DFT results

When Ca2Ir2AlSn3 [Cm] is calculated with r2SCAN, the colour CIELAB (L*) is 73, the colour CIELAB (a*) is -1, the colour CIELAB (b*) is 3 and the colour CIELAB (C*) is 4.
We ran r2SCAN on Sr3Mg4Sn4 [Immm] and found that its colour CIELAB (L*) is 81, its colour CIELAB (a*) is -3, its colour CIELAB (b*) is -4 and its colour CIELAB (C*) is 5.
When ScNbGaC [P-6m2] is calculated with r2SCAN, the colour CIELAB (L*) is 77, the colour CIELAB (a*) is 1, the colour CIELAB (b*) is 3 and the colour CIELAB (C*) is 4.
We ran r²SCAN+rVV10 on Sn4Bi3 [R-3m] and found that its colour CIELAB (L*) is 97, its colour CIELAB (a*) is 0.00, its colour CIELAB (b*) is 0.00 and its colour CIELAB (C*) is 0.00.
We ran r2SCAN on Fe2Zn [Cmcm] and found that its colour CIELAB (L*) is 79, its colour CIELAB (a*) is 2, its colour CIELAB (b*) is 1 and its colour CIELAB (C*) is 2.
When PdAs3 [Im-3] is calculated with r2SCAN, the colour CIELAB (L*) is 78, the colour CIELAB (a*) is -2, the colour CIELAB (b*) is 3 and the colour CIELAB (C*) is 3.
When VP2 (vanadium diphosphide) [C2/m] is calculated with r2SCAN, the colour CIELAB (L*) is 74, the colour CIELAB (a*) is 0.00, the colour CIELAB (b*) is -1 and the colour CIELAB (C*) is 1.
We ran r2SCAN on Ca2Ni4AlSn3 [P-4m2] and found that its colour CIELAB (L*) is 79, its colour CIELAB (a*) is -1, its colour CIELAB (b*) is 10 and its colour CIELAB (C*) is 10.
When Ti2NbPd [P4/mmm] is calculated with r2SCAN, the colour CIELAB (L*) is 82, the colour CIELAB (a*) is -1, the colour CIELAB (b*) is 10 and the colour CIELAB (C*) is 10.
We ran r2SCAN on La4Cu3O4Se4 [I-42m] and found that its colour CIELAB (L*) is 51, its colour CIELAB (a*) is 1, its colour CIELAB (b*) is -7 and its colour CIELAB (C*) is 7.
We ran r2SCAN on V2Rh9Al [P4/mmm] and found that its colour CIELAB (L*) is 90, its colour CIELAB (a*) is -1, its colour CIELAB (b*) is 2 and its colour CIELAB (C*) is 2.
When TiNbZnSn [Pmmm] is calculated with r2SCAN, the colour CIELAB (L*) is 75, the colour CIELAB (a*) is 1, the colour CIELAB (b*) is 3 and the colour CIELAB (C*) is 3.